Computed values

Crystal; Symmetry; Case; Functional; Remark; Maximum zone-center phonon frequency (no LO-TO splitting) [cm⁻¹]
RuIrCo4; C2/m; -; SevenNet-l3i5 (machine-learned potential); without LO-TO splitting; 412
Nb2Rh; Fmmm; -; rev-vdW-DF2; without LO-TO splitting; 215
TaV2C2; Immm; -; HSE06 hybrid DFT; without LO-TO splitting; 743
TaAu6Sb; P4/mmm; -; MACE-MPA-0 (machine-learned potential); without LO-TO splitting; 119
ZrFeC2; P4/nmm; -; DFT (PBEsol); without LO-TO splitting; 1048
CrFe2Rh; I4/mmm; -; DFT (PBEsol); "doubtful; without LO-TO splitting"; 263
GeHgS2; P3m1; -; DFT (PBEsol); without LO-TO splitting; 393
Ta3W13; Amm2; -; EAM (force field); without LO-TO splitting; 228
Fe5CoPd6; Immm; -; PET-OMat-S (machine-learned potential); without LO-TO splitting; 231
Cs2N3Cl; P4/mbm; -; DFT (PBEsol); without LO-TO splitting; 2164
AuZn5; Cmmm; -; MACE-MPA-0 (machine-learned potential); without LO-TO splitting; 151
B3NP2; P3m1; -; PET-OMat-S (machine-learned potential); without LO-TO splitting; 968
dhcp aluminum; P63/mmc; +1.5% biaxial strain in the (0001) plane; PET-MAD-S 1.6 (machine-learned potential); without LO-TO splitting; 342
KCrOsO6; P312; -; PET-OMat-S (machine-learned potential); without LO-TO splitting; 776
ordered Mg0.25Cd0.5Hg0.25S; I-42m; -; DFT-LDA; without LO-TO splitting; 366
cesium hexafluorotantalate; R-3m; -; PET-MAD-S 1.6 (machine-learned potential); without LO-TO splitting; 674
Hf3Co8Cu; R3m; -; MACE-MPA-0 (machine-learned potential); without LO-TO splitting; 300
MoCu3Te4; P-43m; -; DFT-LDA; without LO-TO splitting; 247
Ta3MoSi2; Fmm2; -; PET-MAD-S 1.6 (machine-learned potential); without LO-TO splitting; 416
Cs2CeI6; P-3m1; -; DFT (PBEsol); without LO-TO splitting; 166
ordered Sc0.4In0.2Ga0.4N; R3m; -; MACE-MPA-0 (machine-learned potential); without LO-TO splitting; 588
SrMg5Pb2O; Cm; -; MACE-MPA-0 (machine-learned potential); without LO-TO splitting; 298
Hg2CdSTe2; I-4m2; -; r2SCAN meta-GGA; without LO-TO splitting; 214
Mn5Pd; P-62m; -; SevenNet-l3i5 (machine-learned potential); without LO-TO splitting; 294